Within SevenNet-0 (machine-learned potential), Pb4SeTe2S (space group Cmmm) is found to have a Debye temperature derived from elastic moduli of 164.9 K. Within PET-OMat-S (machine-learned potential), HfTi4MoSi4 (space group P4/m) is found to have a Debye temperature derived from elastic moduli of 538.2 K. Within GGA-PBEsol, Al3BAs4 (space group Cm) is found to have a Debye temperature derived from elastic moduli of 417.7 K. Within GGA-PBEsol, KBa2BiO5 (space group Immm) is found to have a Debye temperature derived from elastic moduli of 262.3 K.